DFT results

When monoclinic ZrTaTiSi<sub>6</sub> [P2, no. 3] is calculated with BLYP, the volume is 16 Å³ per atom. When tetragonal Cs<sub>2</sub>GeF<sub>2</sub>Cl<sub>4</sub> [I4/mmm, no. 139] (external pressure of 3 GPa) is calculated with r²SCAN, the static dielectric constant is 5.